Relaxed structures from a DFT study of Si on Al's site next to Si on Al's site in Al2O3 (C2/m)

They can include metastable forms and reference structures, such as a clean host or a free molecule. Learned potentials proposed many of the starting structures, and made any amorphous part.

A periodic cell (Al74O114Si2, charge +2), relaxed in HSE06:
190
Lattice="1.3653 11.6324 -5.4461 -10.4372 5.8162 -5.4461 3.1706 7.2702 10.8922" pbc="T T T"
Al -8.396 17.445 -9.285
O -8.021 11.633 -7.582
O -7.992 14.528 -7.579
O -7.998 17.44 -7.581
Al -5.22 13.08 -7.05
Al -5.198 15.986 -7.045
O -4.274 14.516 -6.755
Al -8.349 10.179 -6.465
Al -8.333 13.087 -6.442
Al -2.434 14.544 -6.43
Al -8.319 15.988 -6.447
O -6.418 10.18 -5.943
O -0.588 11.615 -5.838
O -6.491 13.069 -5.802
O -6.493 15.99 -5.804
O -6.495 18.911 -5.806
O -8.448 8.749 -5.088
O -2.589 10.181 -5.143
O -8.459 11.605 -5.077
O -2.593 13.061 -5.089
O -8.479 14.532 -5.086
O -2.585 15.985 -5.07
Al -0.723 10.178 -4.457
Al -0.739 13.09 -4.452
Al -6.644 5.799 -4.439
Al -6.642 8.686 -4.427
Al -6.647 11.674 -4.428
Al -6.655 14.558 -4.441
Al -6.654 17.455 -4.445
Al -6.641 20.356 -4.449
O -4.8 8.723 -4.156
O -4.802 11.638 -4.153
O 1.106 10.175 -4.135
O 1.102 13.082 -4.139
O -4.814 14.545 -4.111
O -4.814 17.455 -4.107
Al -3.876 7.264 -3.826
Al -3.87 10.18 -3.846
Al -3.876 13.095 -3.827
Al -3.878 16.001 -3.822
O -6.929 10.181 -3.353
O -6.949 4.344 -3.31
O -6.955 7.258 -3.307
O -1.072 8.731 -3.336
O -1.061 11.627 -3.337
O -6.974 13.098 -3.301
O -1.065 14.536 -3.321
O -6.976 16.003 -3.311
O -6.981 18.915 -3.313
O -6.953 21.81 -3.31
O -3.487 4.351 -2.123
O -3.481 7.269 -2.124
O -3.476 10.18 -2.142
O -3.472 13.091 -2.125
O -3.476 16 -2.109
O -3.465 18.896 -2.11
Al -0.679 5.818 -1.611
Al -6.559 7.265 -1.595
Al -0.668 8.723 -1.622
Al -6.568 10.184 -1.62
Al -0.658 11.626 -1.624
Al -6.573 13.09 -1.592
Al -0.661 14.532 -1.619
Al -6.577 15.998 -1.607
Al -0.666 17.447 -1.6
Al -6.573 18.906 -1.609
Al -6.53 21.81 -1.61
O 0.259 4.362 -1.326
O -5.631 5.808 -1.31
O 0.267 7.267 -1.327
O -5.636 8.731 -1.326
O 0.278 10.172 -1.339
O -5.631 11.637 -1.325
O 0.277 13.082 -1.335
O -5.639 14.545 -1.307
O 0.266 15.989 -1.293
O -5.642 17.452 -1.31
O -5.617 20.349 -1.313
Al -3.794 5.814 -0.986
Al -3.788 8.726 -0.993
Al -3.784 11.63 -0.998
Al 2.119 13.068 -1.005
Al -3.798 14.536 -0.994
Al -3.814 17.449 -0.988
Al -3.783 20.36 -0.995
O -1.968 2.889 -0.369
O -1.964 5.809 -0.358
O -1.956 8.724 -0.372
O -7.88 10.206 -0.369
O -1.951 11.641 -0.375
O -7.891 13.062 -0.357
O -1.943 14.566 -0.356
O -1.948 17.446 -0.302
O -3.946 7.27 0.372
O -3.938 10.186 0.359
O 1.956 11.637 0.358
O -3.934 13.106 0.37
O 1.954 14.558 0.357
O -3.948 16.012 0.393
O -3.946 18.883 0.395
O -3.926 21.791 0.373
Al -2.117 4.365 0.999
Al -2.113 7.269 0.994
Al -2.108 10.18 0.986
Al -7.99 11.631 1.019
Al -2.103 13.083 0.985
Al -2.142 15.981 0.967
Al -2.141 18.912 0.971
O -0.27 4.358 1.325
O -0.266 7.263 1.326
O -6.169 8.727 1.328
O -0.271 10.186 1.31
O -6.161 11.633 1.326
O -0.263 13.111 1.309
O -6.187 14.531 1.319
O -6.203 17.449 1.321
O -6.186 20.365 1.314
O -0.22 16.092 1.357
O -0.221 18.804 1.36
Al 0.671 2.905 1.592
Al 0.666 5.81 1.62
Al -5.234 7.271 1.622
Al 0.658 8.729 1.596
Al -5.223 10.177 1.611
Al 0.661 11.641 1.599
Al -5.229 13.09 1.612
Al 0.683 14.547 1.604
Al -5.273 15.994 1.609
Si 0.665 17.448 1.618
Al -5.273 18.903 1.61
Al -5.23 21.807 1.61
O -2.426 5.814 2.143
O -2.421 8.725 2.125
O -2.414 11.644 2.123
O -2.375 14.572 2.122
O -2.375 20.321 2.128
O -2.409 17.448 2.234
O 1.043 17.449 3.212
O 1.072 2.897 3.301
O 1.053 8.737 3.307
O -4.819 10.174 3.321
O 1.047 11.651 3.31
O -4.814 13.095 3.315
O 1.009 14.576 3.319
O -4.843 15.997 3.306
O 1.009 20.326 3.325
O 1.027 5.813 3.353
Al -2.026 8.73 3.826
Al -2.023 11.641 3.831
Al -2.045 14.548 3.834
Si -2.031 17.45 3.829
O -1.095 10.184 4.124
O -6.965 11.632 4.125
O -1.101 13.11 4.126
O -6.981 14.55 4.127
O -1.145 16.094 4.087
O -1.146 18.805 4.09
O -1.102 7.271 4.157
Al 0.746 4.32 4.428
Al 0.74 7.308 4.428
Al 0.742 10.195 4.44
Al -5.129 11.634 4.45
Al -5.144 14.544 4.447
Al 0.737 13.089 4.45
Al 0.775 15.986 4.476
Al 0.776 18.916 4.479
O -3.304 8.696 5.096
O 2.562 10.176 5.081
O -3.31 11.627 5.085
O 2.56 13.106 5.073
O -3.312 14.557 5.084
O 2.58 16.015 5.051
O 0.581 8.708 5.808
O 0.579 11.637 5.808
O -5.293 13.089 5.812
O 0.573 14.568 5.797
O 0.516 5.814 5.943
Al 2.412 8.721 6.445
Al -3.468 10.175 6.443
Al 2.398 11.631 6.443
Al 2.417 14.537 6.442
O -1.63 10.155 6.767
O -1.636 13.081 6.769
Al -0.686 8.717 7.059
Al -0.708 11.624 7.062
O 2.111 7.268 7.587
O 2.083 10.169 7.577
O 2.088 13.091 7.572
Al 2.542 7.271 9.284
Al 2.498 10.175 9.281

A periodic cell (Al74O114Si2), relaxed in HSE06:
190
Lattice="1.3653 11.6324 -5.4461 -10.4372 5.8162 -5.4461 3.1706 7.2702 10.8922" pbc="T T T"
Al -8.398 17.45 -9.276
O -8.128 11.631 -7.57
O -8.025 14.532 -7.574
O -8.009 17.445 -7.568
Si -5.334 12.749 -7.109
Al -5.204 15.841 -7.056
O -4.387 14.26 -6.811
O -4 11.632 -6.727
Al -8.353 10.174 -6.441
Al -8.353 13.086 -6.437
Al -2.454 14.469 -6.432
Al -8.325 15.988 -6.438
O -6.485 10.129 -5.815
O -0.522 11.631 -5.793
O -6.487 13.132 -5.814
O -6.496 15.972 -5.808
O -6.491 18.889 -5.806
O -8.483 8.728 -5.079
O -2.531 10.171 -5.065
O -8.474 11.63 -5.07
O -2.533 13.091 -5.062
O -8.493 14.532 -5.076
O -2.608 15.959 -5.084
Al -6.641 8.706 -4.455
Al -6.646 14.546 -4.456
Al -6.652 17.446 -4.452
Al -6.647 20.355 -4.451
Al -6.646 5.808 -4.447
Al -0.725 10.167 -4.428
Al -6.657 11.625 -4.437
Al -0.725 13.099 -4.427
O -4.809 11.627 -4.155
O -4.8 8.712 -4.133
O 1.108 10.177 -4.117
O 1.108 13.09 -4.113
O -4.804 14.542 -4.13
O -4.815 17.45 -4.111
Al -3.867 10.172 -3.861
Al -3.869 13.082 -3.86
Al -3.881 7.258 -3.827
Al -3.882 15.995 -3.825
O -6.951 4.341 -3.318
O -6.954 7.253 -3.313
O -1.059 8.719 -3.305
O -6.952 10.165 -3.32
O -1.042 11.633 -3.309
O -6.955 13.083 -3.322
O -1.049 14.548 -3.304
O -6.966 15.994 -3.315
O -6.974 18.905 -3.313
O -6.952 21.807 -3.32
O -3.547 4.302 -2.111
O -3.502 7.234 -2.118
O -3.491 10.162 -2.142
O -3.485 13.079 -2.143
O -3.477 15.995 -2.122
O -3.478 18.902 -2.115
Al -0.674 5.813 -1.613
Al -6.56 7.201 -1.604
Al -0.673 8.727 -1.6
Al -6.557 10.148 -1.611
Al -0.656 11.636 -1.602
Al -6.558 13.077 -1.614
Al -0.649 14.548 -1.603
Al -6.566 15.993 -1.61
Al -0.661 17.46 -1.614
Al -6.569 18.904 -1.608
Al -6.57 21.81 -1.609
O 0.246 4.352 -1.312
O -5.659 5.715 -1.312
O 0.245 7.271 -1.298
O -5.639 8.68 -1.32
O 0.27 10.177 -1.313
O -5.631 11.615 -1.328
O 0.279 13.09 -1.314
O -5.63 14.538 -1.325
O 0.277 16.008 -1.318
O -5.633 17.45 -1.319
O -5.628 20.355 -1.322
Al -3.819 5.774 -0.984
Al -3.8 8.706 -0.998
Al -3.789 11.623 -1.008
Al 2.119 13.086 -0.991
Al -3.79 14.534 -1.001
Al -3.793 17.446 -0.986
Al -3.79 20.361 -0.991
O -1.955 2.908 -0.351
O -1.979 5.795 -0.373
O -1.974 8.717 -0.366
O -7.853 10.175 -0.368
O -1.962 11.631 -0.371
O -7.855 13.092 -0.374
O -1.954 14.542 -0.371
O -1.955 17.455 -0.362
O -3.959 7.253 0.371
O -3.951 10.176 0.362
O 1.955 11.626 0.37
O -3.944 13.093 0.361
O 1.96 14.54 0.37
O -3.943 16.002 0.368
O -3.944 18.903 0.389
O -3.936 21.805 0.367
Al -2.116 4.353 0.986
Al -2.128 7.265 0.993
Al -2.125 10.183 0.996
Al -8.009 11.632 0.991
Al -2.116 13.095 0.999
Al -2.098 15.98 0.98
Al -2.109 18.903 0.977
O -0.273 4.367 1.327
O -0.286 7.269 1.325
O -6.173 8.723 1.327
O -0.283 10.183 1.32
O -6.168 11.634 1.317
O -0.274 13.094 1.315
O -6.174 14.544 1.311
O -0.261 16.004 1.309
O -6.189 17.447 1.302
O -0.27 18.901 1.342
O -6.183 20.364 1.309
Al 0.668 2.916 1.616
Al 0.657 5.821 1.614
Al -5.243 7.269 1.624
Al 0.648 8.727 1.609
Al -5.239 10.178 1.612
Al 0.654 11.637 1.608
Al -5.238 13.091 1.605
Al 0.66 14.549 1.608
Al -5.246 15.999 1.604
Al 0.679 17.449 1.62
Al -5.269 18.904 1.608
Al -5.234 21.806 1.609
O -2.437 5.811 2.126
O -2.433 8.727 2.129
O -2.427 11.648 2.128
O -2.416 14.56 2.126
O -2.393 17.415 2.129
O -2.394 20.39 2.131
O 1.064 2.912 3.323
O 1.062 5.825 3.317
O 1.046 8.739 3.314
O -4.831 10.177 3.317
O 1.03 11.665 3.319
O -4.845 13.091 3.314
O 0.989 14.598 3.33
O -4.849 16.002 3.31
O 1.171 17.444 3.302
O 1.172 20.36 3.305
Al -2.025 8.751 3.835
Al -2.02 11.699 3.833
Al -2.031 14.693 3.833
Si -2.163 17.784 3.783
O -1.098 7.286 4.127
O -1.105 10.219 4.12
O -6.979 11.62 4.123
O -1.121 13.186 4.126
O -6.985 14.549 4.121
O -1.215 16.274 4.079
Al 0.736 10.197 4.448
Al -5.144 11.632 4.449
Al 0.92 18.901 4.446
Al 0.753 4.369 4.454
Al 0.748 7.281 4.451
Al 0.718 13.126 4.453
Al -5.147 14.548 4.45
Al 0.719 16.064 4.454
O -3.319 8.723 5.086
O 2.568 10.19 5.069
O -3.316 11.642 5.079
O 2.559 13.106 5.069
O -3.321 14.557 5.081
O 2.585 15.99 5.089
O 0.599 5.823 5.811
O 0.591 8.725 5.808
O 0.578 11.647 5.812
O -5.303 13.085 5.813
O 0.564 14.573 5.804
Al 2.422 8.729 6.433
Al -3.459 10.193 6.426
Al 2.409 11.639 6.432
Al 2.413 14.554 6.429
O -1.626 10.163 6.759
O -1.638 13.073 6.77
Al -0.687 8.719 7.069
Al -0.709 11.619 7.061
O 2.133 7.272 7.569
O 2.107 10.185 7.566
O 2.094 13.092 7.57
Al 2.551 7.267 9.27
Al 2.487 10.17 9.279

A periodic cell (Al74O114Si2, charge -2), relaxed in HSE06:
190
Lattice="1.3653 11.6324 -5.4461 -10.4372 5.8162 -5.4461 3.1706 7.2702 10.8922" pbc="T T T"
Al -8.428 17.416 -9.267
Al -8.408 14.462 -9.245
O -8.01 17.451 -7.565
O -7.909 11.829 -7.456
O -8.013 14.562 -7.539
Al -5.259 13.042 -7.058
Al -5.181 15.963 -7.037
O -4.273 14.482 -6.772
Al -2.436 14.517 -6.442
Al -8.314 16.006 -6.429
Al -8.364 13.13 -6.3
O -0.61 11.593 -5.817
O -6.469 13.149 -5.762
O -6.473 16.019 -5.798
O -6.468 18.9 -5.793
O -6.912 10.179 -5.592
O -2.601 10.162 -5.095
O -2.622 13.038 -5.083
O -8.48 14.638 -5.053
O -2.579 15.98 -5.097
O -8.534 8.362 -4.853
O -8.532 11.996 -4.858
Al -0.789 13.061 -4.455
Al -6.627 5.811 -4.422
Al -6.804 8.74 -4.396
Al -0.75 10.155 -4.445
Al -6.802 11.619 -4.4
Al -6.627 14.552 -4.427
Al -6.631 17.458 -4.437
Al -6.636 20.366 -4.435
O -4.872 8.74 -4.157
O -4.872 11.624 -4.155
O 1.089 10.124 -4.105
O 1.009 13.022 -4.079
O -4.788 14.57 -4.126
O -4.789 17.472 -4.121
Al -3.919 7.297 -3.857
Al -3.936 10.182 -3.868
Al -3.936 13.072 -3.838
Al -3.853 16.013 -3.841
O -6.921 4.336 -3.298
O -6.887 7.219 -3.254
O -1.056 8.706 -3.328
O -1.101 11.601 -3.314
O -6.88 13.14 -3.259
O -1.085 14.527 -3.333
O -6.929 16.019 -3.297
O -6.945 18.916 -3.297
O -6.955 21.823 -3.3
O -7.028 10.181 -3.2
O -3.508 10.187 -2.153
O -3.484 4.34 -2.126
O -3.514 7.284 -2.148
O -3.51 13.085 -2.132
O -3.464 15.996 -2.143
O -3.463 18.926 -2.146
Al -0.644 5.801 -1.628
Al -6.525 7.248 -1.57
Al -0.668 8.728 -1.619
Al -0.669 11.631 -1.617
Al -6.526 13.103 -1.571
Al -0.636 14.533 -1.647
Al -6.536 16.014 -1.586
Al -6.557 18.906 -1.58
Al -6.551 21.811 -1.598
Al -6.553 10.18 -1.547
O 0.202 4.359 -1.392
O 0.285 15.992 -1.372
O -5.607 5.782 -1.29
O 0.249 7.288 -1.307
O -5.623 8.723 -1.277
O 0.264 10.185 -1.318
O -5.619 11.635 -1.274
O 0.274 13.075 -1.319
O -5.61 14.563 -1.277
O -5.596 17.466 -1.336
O -5.624 20.361 -1.304
Al -3.775 5.811 -1.015
Al -3.793 8.735 -1.012
Al -3.792 11.639 -0.991
Al 2.129 13.084 -0.985
Al -3.786 14.558 -0.989
Al -3.755 17.459 -1.008
Al -3.786 20.352 -0.98
O -1.909 17.455 -0.488
O -1.984 2.866 -0.367
O -1.978 5.834 -0.391
O -1.979 8.747 -0.39
O -1.964 11.636 -0.372
O -7.833 13.095 -0.351
O -1.93 14.513 -0.411
O -7.855 10.186 -0.329
O -3.867 16.001 0.334
O -3.869 18.907 0.333
O -3.954 7.286 0.353
O -3.949 10.202 0.368
O 1.967 11.645 0.376
O -3.933 13.108 0.39
O 1.996 14.512 0.373
O -3.931 21.778 0.392
Al -2.012 15.944 0.849
Al -2.115 4.346 0.948
Al -1.998 18.958 0.851
Al -2.144 7.275 0.963
Al -2.125 10.183 0.987
Al -8.012 11.652 1.01
Al -2.108 13.083 0.997
O -0.169 15.909 1.186
O -6.305 17.454 1.205
O -0.155 18.982 1.198
O -0.296 4.346 1.322
O -0.357 7.291 1.343
O -6.166 8.762 1.335
O -0.289 10.164 1.318
O -6.163 11.688 1.348
O -0.265 13.059 1.31
O -6.122 14.654 1.373
O -6.131 20.249 1.361
Al 0.591 2.86 1.638
Al 0.598 5.829 1.628
Al -5.234 7.301 1.608
Al 0.649 8.7 1.6
Al -5.235 10.225 1.628
Al 0.662 11.605 1.602
Al 0.706 14.489 1.6
Al 0.611 17.442 1.559
Al -5.231 13.17 1.66
Al -5.134 16.183 1.694
Al -5.135 18.723 1.69
O -1.838 17.449 1.89
O -2.448 5.805 2.078
O -2.464 8.74 2.11
O -2.424 11.638 2.133
O -2.368 14.572 2.096
O -2.357 20.319 2.099
O 1.023 2.902 3.344
O 1.029 5.819 3.336
O 1.067 8.72 3.297
O -4.849 10.182 3.334
O 1.053 11.645 3.305
O 1.04 14.554 3.311
O 1.019 17.434 3.28
O 1.045 20.324 3.328
O -4.843 13.065 3.367
O -4.738 15.796 3.442
Si -1.928 17.442 3.518
Si -4.162 17.447 3.598
Al -1.984 5.822 3.752
Al -2 8.742 3.795
Al -2.022 11.651 3.842
Al -2.099 14.575 3.834
O -1.075 7.283 4.068
O -1.074 10.195 4.1
O -6.999 11.632 4.143
O -1.112 13.13 4.104
O -1.124 16.079 4.057
O -1.122 18.802 4.064
O -7.022 14.526 4.151
Al 0.77 10.175 4.43
Al 0.73 13.104 4.445
Al 0.757 18.872 4.448
Al 0.754 4.366 4.457
Al 0.763 7.279 4.455
Al -5.15 11.617 4.484
Al 0.763 15.993 4.454
Al -5.199 14.497 4.602
O -3.283 8.751 5.042
O 2.569 10.178 5.049
O -3.3 11.605 5.096
O 2.542 13.126 5.053
O -3.302 14.476 5.136
O 2.581 15.991 5.078
O 0.602 5.82 5.814
O 0.633 8.739 5.775
O 0.581 11.645 5.787
O 0.55 14.578 5.785
O -5.312 12.983 5.855
Al 2.479 8.76 6.441
Al -3.446 10.178 6.446
Al 2.456 14.509 6.447
Al 2.369 11.636 6.46
O -1.596 10.183 6.761
O -1.615 13.073 6.766
Al -0.615 8.76 7.048
Al -0.681 11.639 7.059
O 2.121 7.291 7.576
O 2.024 10.154 7.568
O 2.025 13.112 7.565
Al 2.505 7.268 9.285
Al 2.515 10.191 9.274

A periodic cell (Al74O114Si2, charge +2), relaxed in DD-r2SCAN (33.2% exact exchange):
190
Lattice="1.3586 11.5454 -5.41 -10.3475 5.7727 -5.41 3.1359 7.2159 10.82" pbc="T T T"
Al -8.318 17.315 -9.224
O -7.943 11.546 -7.532
O -7.916 14.42 -7.529
O -7.922 17.309 -7.531
Al -5.173 12.984 -7.003
Al -5.153 15.868 -6.998
O -4.232 14.409 -6.712
Al -8.273 10.103 -6.421
Al -8.258 12.989 -6.399
Al -2.407 14.436 -6.388
Al -8.246 15.869 -6.403
O -6.359 10.104 -5.899
O -0.579 11.528 -5.798
O -6.432 12.972 -5.762
O -6.434 15.871 -5.763
O -6.436 18.77 -5.765
O -8.376 8.683 -5.057
O -2.565 10.104 -5.111
O -2.569 12.964 -5.058
O -8.407 14.423 -5.054
O -8.387 11.518 -5.046
O -2.561 15.866 -5.039
Al -6.588 5.757 -4.41
Al -6.585 8.623 -4.399
Al -0.716 10.101 -4.429
Al -6.59 11.586 -4.399
Al -0.731 12.992 -4.423
Al -6.598 14.449 -4.412
Al -6.597 17.324 -4.416
Al -6.585 20.204 -4.42
O -4.757 8.659 -4.127
O 1.098 10.099 -4.106
O -4.76 11.55 -4.123
O 1.095 12.983 -4.11
O -4.772 14.436 -4.081
O -4.773 17.324 -4.078
Al -3.838 7.211 -3.801
Al -3.831 10.104 -3.819
Al -3.837 12.997 -3.801
Al -3.84 15.881 -3.796
O -6.895 4.312 -3.287
O -6.9 7.204 -3.285
O -1.066 8.666 -3.313
O -6.875 10.106 -3.329
O -1.055 11.539 -3.314
O -6.918 12.999 -3.278
O -1.058 14.427 -3.299
O -6.921 15.883 -3.289
O -6.926 18.773 -3.291
O -6.9 21.647 -3.287
O -3.452 4.319 -2.11
O -3.447 7.215 -2.111
O -3.441 10.104 -2.127
O -3.437 12.993 -2.11
O -3.44 15.88 -2.095
O -3.43 18.754 -2.096
Al -0.675 5.774 -1.601
Al -6.508 7.211 -1.585
Al -0.665 8.658 -1.611
Al -6.517 10.108 -1.608
Al -0.656 11.539 -1.613
Al -6.521 12.992 -1.581
Al -0.658 14.423 -1.609
Al -6.525 15.878 -1.596
Al -0.665 17.315 -1.59
Al -6.52 18.765 -1.599
Al -6.479 21.647 -1.599
O 0.259 4.329 -1.32
O -5.583 5.766 -1.303
O 0.267 7.213 -1.321
O -5.588 8.666 -1.318
O 0.277 10.096 -1.332
O -5.584 11.55 -1.317
O 0.276 12.984 -1.328
O -5.59 14.436 -1.299
O 0.264 15.87 -1.286
O -5.593 17.321 -1.303
O -5.569 20.196 -1.306
Al -3.761 5.771 -0.979
Al -3.756 8.66 -0.986
Al -3.752 11.543 -0.99
Al 2.103 12.971 -0.998
Al -3.764 14.428 -0.986
Al -3.779 17.319 -0.981
Al -3.75 20.207 -0.987
O -1.951 2.867 -0.365
O -1.946 5.766 -0.355
O -1.939 8.659 -0.367
O -7.815 10.129 -0.364
O -1.934 11.554 -0.37
O -7.825 12.964 -0.353
O -1.926 14.456 -0.351
O -1.93 17.315 -0.299
O -3.915 7.216 0.367
O -3.908 10.109 0.355
O 1.939 11.549 0.353
O -3.903 13.007 0.366
O 1.936 14.448 0.352
O -3.917 15.891 0.389
O -3.914 18.742 0.391
O -3.896 21.628 0.369
Al -2.102 4.331 0.991
Al -2.098 7.214 0.986
Al -2.093 10.103 0.98
Al -7.928 11.544 1.011
Al -2.088 12.984 0.978
Al -2.124 15.861 0.962
Al -2.123 18.77 0.966
O -0.27 4.324 1.317
O -0.266 7.208 1.318
O -6.121 8.662 1.321
O -0.271 10.109 1.303
O -6.113 11.546 1.32
O -0.263 13.011 1.302
O -6.139 14.422 1.313
O -0.221 15.97 1.349
O -6.155 17.318 1.314
O -6.138 20.212 1.307
O -0.222 18.664 1.352
Al 0.667 2.882 1.581
Al 0.663 5.766 1.609
Al -5.189 7.217 1.612
Al 0.654 8.663 1.586
Al -5.179 10.1 1.602
Al 0.657 11.552 1.588
Al -5.185 12.991 1.602
Al 0.678 14.436 1.593
Al -5.229 15.874 1.598
Si 0.659 17.317 1.606
Al -5.228 18.762 1.599
Al -5.187 21.644 1.599
O -2.413 5.77 2.128
O -2.407 8.659 2.111
O -2.402 11.556 2.11
O -2.361 14.462 2.109
O -2.361 20.17 2.115
O -2.392 17.317 2.221
O 1.033 17.319 3.19
O 1.064 2.875 3.279
O 1.021 5.769 3.33
O 1.046 8.67 3.285
O -4.778 10.097 3.299
O 1.041 11.562 3.288
O -4.773 12.997 3.293
O 1.001 14.466 3.295
O -4.8 15.877 3.283
O 1.001 20.174 3.301
Al -2.016 8.664 3.801
Al -2.013 11.552 3.806
Al -2.033 14.437 3.81
Si -2.018 17.319 3.805
O -1.097 7.215 4.127
O -1.089 10.106 4.095
O -6.911 11.545 4.096
O -1.095 13.01 4.097
O -6.926 14.441 4.097
O -1.138 15.972 4.059
O -1.139 18.665 4.062
Al 0.736 4.288 4.4
Al 0.731 7.252 4.399
Al 0.734 10.117 4.411
Al -5.09 11.547 4.421
Al 0.728 12.99 4.421
Al -5.104 14.435 4.418
Al 0.764 15.865 4.445
Al 0.765 18.774 4.448
O 2.538 10.099 5.05
O 2.537 13.007 5.041
O 2.554 15.894 5.019
O -3.28 8.631 5.065
O -3.287 11.54 5.054
O -3.288 14.448 5.053
O 0.57 8.642 5.768
O 0.569 11.55 5.767
O -5.256 12.991 5.771
O 0.562 14.459 5.756
O 0.505 5.77 5.9
Al 2.386 8.656 6.402
Al -3.446 10.1 6.4
Al 2.372 11.543 6.399
Al 2.39 14.429 6.398
O -1.624 10.081 6.723
O -1.629 12.984 6.726
Al -0.685 8.654 7.011
Al -0.705 11.538 7.014
O 2.081 7.213 7.537
O 2.055 10.093 7.527
O 2.06 12.993 7.522
Al 2.511 7.217 9.223
Al 2.467 10.099 9.219

A periodic cell (Al74O114Si2), relaxed in DD-r2SCAN (33.2% exact exchange):
190
Lattice="1.3586 11.5454 -5.41 -10.3475 5.7727 -5.41 3.1359 7.2159 10.82" pbc="T T T"
Al -8.318 17.318 -9.214
O -8.056 11.543 -7.52
O -7.947 14.422 -7.524
O -7.932 17.314 -7.518
Si -5.285 12.652 -7.06
Al -5.157 15.722 -7.008
O -4.341 14.153 -6.765
O -3.961 11.544 -6.686
Al -8.278 10.096 -6.398
Al -8.278 12.987 -6.394
Al -2.428 14.36 -6.389
Al -8.249 15.868 -6.395
O -6.423 10.051 -5.777
O -0.51 11.543 -5.752
O -6.425 13.035 -5.776
O -6.435 15.852 -5.767
O -6.431 18.747 -5.765
O -2.582 15.838 -5.052
O -8.409 8.662 -5.047
O -2.507 10.096 -5.033
O -8.4 11.542 -5.039
O -2.508 12.99 -5.03
O -8.419 14.422 -5.045
Al -6.587 5.764 -4.418
Al -6.582 8.64 -4.426
Al -0.715 10.09 -4.399
Al -6.599 11.537 -4.409
Al -0.715 13 -4.398
Al -6.588 14.437 -4.428
Al -6.594 17.314 -4.423
Al -6.588 20.201 -4.422
O -4.757 8.647 -4.103
O 1.102 10.1 -4.088
O -4.766 11.539 -4.128
O 1.103 12.992 -4.083
O -4.761 14.432 -4.1
O -4.772 17.319 -4.081
Al -3.842 7.203 -3.801
Al -3.827 10.095 -3.835
Al -3.83 12.983 -3.834
Al -3.842 15.874 -3.798
O -6.894 4.308 -3.295
O -6.898 7.198 -3.291
O -1.052 8.653 -3.283
O -6.895 10.089 -3.299
O -1.033 11.545 -3.286
O -6.898 12.984 -3.3
O -1.041 14.438 -3.281
O -6.909 15.874 -3.293
O -6.918 18.762 -3.29
O -6.896 21.643 -3.298
O -3.509 4.269 -2.098
O -3.465 7.179 -2.104
O -3.455 10.086 -2.128
O -3.449 12.98 -2.129
O -3.441 15.875 -2.108
O -3.442 18.759 -2.101
Al -0.669 5.769 -1.602
Al -6.507 7.147 -1.593
Al -0.668 8.661 -1.589
Al -6.504 10.072 -1.601
Al -0.651 11.548 -1.591
Al -6.506 12.978 -1.603
Al -0.644 14.438 -1.592
Al -6.513 15.872 -1.599
Al -0.657 17.328 -1.603
Al -6.516 18.762 -1.597
Al -6.517 21.645 -1.598
O 0.246 4.318 -1.304
O -5.609 5.672 -1.305
O 0.245 7.217 -1.291
O -5.59 8.615 -1.313
O 0.271 10.099 -1.306
O -5.582 11.528 -1.321
O 0.28 12.991 -1.307
O -5.581 14.428 -1.317
O 0.278 15.887 -1.311
O -5.584 17.319 -1.311
O -5.579 20.202 -1.314
Al -3.784 5.73 -0.977
Al -3.766 8.64 -0.99
Al -3.755 11.535 -1
Al 2.105 12.987 -0.984
Al -3.755 14.424 -0.994
Al -3.759 17.314 -0.978
Al -3.756 20.208 -0.982
O -1.96 5.751 -0.367
O -1.956 8.651 -0.361
O -7.786 10.098 -0.363
O -1.943 11.543 -0.366
O -7.789 12.993 -0.369
O -1.936 14.432 -0.366
O -1.936 17.324 -0.356
O -1.937 2.885 -0.346
O -3.927 7.198 0.367
O -3.919 10.099 0.358
O 1.939 11.538 0.366
O -3.912 12.994 0.357
O 1.944 14.431 0.366
O -3.911 15.881 0.365
O -3.912 18.761 0.387
O -3.904 21.641 0.363
Al -2.1 4.319 0.979
Al -2.111 7.21 0.986
Al -2.108 10.106 0.99
Al -7.944 11.544 0.984
Al -2.099 12.996 0.992
Al -2.081 15.86 0.975
Al -2.093 18.761 0.973
O -0.271 4.333 1.321
O -0.284 7.213 1.318
O -6.123 8.656 1.32
O -0.282 10.106 1.313
O -6.119 11.546 1.31
O -0.272 12.995 1.309
O -6.125 14.434 1.305
O -0.259 15.883 1.303
O -6.14 17.315 1.295
O -0.269 18.759 1.336
O -6.135 20.211 1.302
Al 0.666 2.894 1.605
Al 0.655 5.776 1.603
Al -5.197 7.214 1.614
Al 0.646 8.66 1.598
Al -5.194 10.101 1.602
Al 0.652 11.549 1.597
Al -5.193 12.992 1.595
Al 0.658 14.438 1.598
Al -5.201 15.879 1.594
Al 0.675 17.318 1.61
Al -5.225 18.761 1.597
Al -5.188 21.642 1.598
O -2.422 5.766 2.113
O -2.418 8.661 2.116
O -2.412 11.559 2.114
O -2.4 14.449 2.113
O -2.375 17.283 2.119
O -2.377 20.238 2.12
O 1.059 2.89 3.301
O 1.056 5.78 3.295
O 1.04 8.672 3.292
O -4.789 10.099 3.296
O 1.025 11.576 3.297
O -4.802 12.991 3.292
O 0.985 14.487 3.307
O -4.807 15.882 3.288
O 1.163 17.314 3.281
O 1.164 20.206 3.284
Al -2.014 8.684 3.81
Al -2.009 11.611 3.808
Al -2.018 14.581 3.809
Si -2.149 17.651 3.76
O -1.091 7.23 4.098
O -1.097 10.141 4.092
O -6.923 11.532 4.094
O -1.112 13.085 4.097
O -6.929 14.44 4.092
O -1.204 16.15 4.053
Al 0.746 4.335 4.425
Al 0.74 7.225 4.423
Al 0.729 10.119 4.419
Al -5.103 11.544 4.42
Al 0.712 13.026 4.424
Al -5.106 14.438 4.421
Al 0.71 15.943 4.425
Al 0.909 18.759 4.419
O 2.545 10.112 5.038
O -3.29 11.554 5.048
O 2.536 13.007 5.038
O -3.295 14.447 5.049
O -3.293 8.657 5.056
O 2.562 15.87 5.057
O 0.589 5.778 5.771
O 0.581 8.659 5.768
O 0.569 11.56 5.771
O -5.265 12.986 5.772
O 0.554 14.463 5.764
Al 2.397 8.662 6.391
Al -3.435 10.116 6.385
Al 2.384 11.55 6.389
Al 2.387 14.444 6.386
O -1.618 10.087 6.716
O -1.629 12.975 6.728
Al -0.683 8.653 7.023
Al -0.704 11.532 7.015
O 2.106 7.216 7.52
O 2.08 10.108 7.516
O 2.067 12.994 7.52
Al 2.521 7.212 9.209
Al 2.456 10.092 9.218
